[transition-state theory on r2SCAN+rVV10] W(110) (clean surface), reaction [CH3S]* + Mo(CO)6 → [CH3S]Mo(CO)5* + CO at a full inhibitor layer of methanethiol (bound by MeSH → CH3S* + ½ H2; 8.1 per nm²), less one molecule per cell,, 1.48 nm² cell, gas at 10 Pa (remark: not checked against measurements; a higher saddle may lie on the way; an unconfirmed saddle; the reference layer relaxed to a lower form; with estimated vibrations): log10 of the attempt frequency for reaction from the adsorbed state in s⁻¹ at 250 °C = 10.0
[transition-state theory on r2SCAN+rVV10] a-Si3N4 slab terminated by NH2 (4.3 nm⁻²) and NH (4.3 nm⁻²), reaction Hhfac → hfac* + H* (by O-H scission, opening one of the surface's Si-N bonds; Hhfac = hexafluoroacetylacetone (enol)), 1.16 nm² cell, gas at 10 Pa (remark: this method missed its lab check on sticking probabilities; its edge-sharing tetrahedra may be unusually reactive; one patch of a glass that a learned potential made; the slab has a lower form; with estimated vibrations): log10 of the attempt frequency for reaction from the adsorbed state in s⁻¹ at 250 °C = 12.8, log k (base 10, k in s⁻¹) for the surface reaction from the adsorbed state at 250 °C = 10.9
[transition-state theory on r2SCAN+rVV10] amorphous HfO2 surface with an OH density of 6.7 nm⁻², reaction O-H* + HfCp(NMe2)3 → O-Hf(C5H5)(NMe2)2* + HNMe2 (HfCp(NMe2)3 = (cyclopentadienyl)tris(dimethylamido)hafnium) at a full inhibitor layer of butyltrihydroxysilane (bound by Si(nBu)(OH)3 + OH* → SiC4H11O3* + H2O; 4.2 per nm²), 1.19 nm² cell, gas at 10 Pa (remark: not checked against measurements; from a constrained structure, not a true saddle; one patch of a glass that a learned potential made; the reference layer relaxed to a lower form; with estimated vibrations): log10 of the attempt frequency for reaction from the adsorbed state in s⁻¹ at 250 °C = 8.1, log k (base 10, k in s⁻¹) for the surface reaction from the adsorbed state at 250 °C = -59.3
[transition-state theory on r2SCAN+rVV10] bare TiN(100) surface, reaction Si(nBu)(OH)3 → Si(nBu)(OH)2* + OH* (Si(nBu)(OH)3 = butyltrihydroxysilane), 1.16 nm² cell, gas at 10 Pa (remark: this method missed its lab check on sticking probabilities; with estimated vibrations): log10 of the attempt frequency for reaction from the adsorbed state in s⁻¹ at 250 °C = 13.3, log k (base 10, k in s⁻¹) for the surface reaction from the adsorbed state at 250 °C = 6.5
[transition-state theory on r2SCAN+rVV10] Cu(111) (clean surface), reaction MoO2Cl2 → MoO2Cl* + Cl* at a full inhibitor layer of ethanol (bound by EtOH → C2H5O* + ½ H2; 4.7 per nm²), 1.48 nm² cell, gas at 10 Pa (remark: not checked against measurements; with estimated vibrations): log10 of the attempt frequency for reaction from the adsorbed state in s⁻¹ at 400 °C = 13.2, log k (base 10, k in s⁻¹) for the surface reaction from the adsorbed state at 400 °C = 11.7
[transition-state theory on r2SCAN+rVV10] OH-terminated a-WO3 (4.1 OH/nm²) as a model for tungsten native oxide, reaction HfCp(NMe2)3 → Hf(C5H5)(NMe2)2* + NMe2* (HfCp(NMe2)3 = (cyclopentadienyl)tris(dimethylamido)hafnium), 1.46 nm² cell, gas at 10 Pa (remark: this method missed its lab check on sticking probabilities; one patch of a glass that a learned potential made; with estimated vibrations): log10 of the attempt frequency for reaction from the adsorbed state in s⁻¹ at 250 °C = 13.1, log k (base 10, k in s⁻¹) for the surface reaction from the adsorbed state at 250 °C = 9.9
[transition-state theory on r2SCAN+rVV10] methylated amorphous SiO2 with 2.8 × 10¹⁴ Si-CH3/cm² and 1.4 × 10¹⁴ OH/cm² (SiOCH model), reaction O-H* + SiH2I2 → O-SiHI2* + H2, 1.45 nm² cell, gas at 10 Pa (remark: this method missed its lab check on sticking probabilities; one patch of a glass that a learned potential made; the slab may have a lower form; with estimated vibrations): log10 of the attempt frequency for reaction from the adsorbed state in s⁻¹ at 250 °C = 11.2, log k (base 10, k in s⁻¹) for the surface reaction from the adsorbed state at 250 °C = -1.8
[transition-state theory on r2SCAN+rVV10] amorphous Al2O3 surface with an OH density of 7.2 nm⁻², reaction O-[C3H9Si]* + MoO2Br2 → O-MoO2Br* + [C3H9Si]Br at a full inhibitor layer of (dimethylamino)trimethylsilane (bound by SiMe3(NMe2) + H* → SiC3H9* + C2H7N; 2.7 per nm²), less one molecule per cell,, 1.11 nm² cell, gas at 10 Pa (remark: not checked against measurements; one patch of a glass that a learned potential made; the slab has a lower form; with estimated vibrations): log10 of the attempt frequency for reaction from the adsorbed state in s⁻¹ at 400 °C = 13.2, log k (base 10, k in s⁻¹) for the surface reaction from the adsorbed state at 400 °C = 0.9
[transition-state theory on r2SCAN+rVV10] Ru(0001) (clean surface), reaction Ru(tmm)(CO)3 → Ru(tmm)(CO)3* (between the inhibitors; Ru(tmm)(CO)3 = tricarbonyl(trimethylenemethane)ruthenium) at a full inhibitor layer of benzaldehyde (bound by benzaldehyde → C7H5O* + ½ H2; 2.5 per nm²), less one molecule per cell,, 1.57 nm² cell, gas at 10 Pa (remark: not checked against measurements; from a constrained structure, not a true saddle; the inhibitors move aside, over an unknown barrier; the top may be a constrained point on the way into the layer; with estimated vibrations): log10 of the attempt frequency for reaction from the adsorbed state in s⁻¹ at 250 °C = 12.1, log k (base 10, k in s⁻¹) for the surface reaction from the adsorbed state at 250 °C = 7.9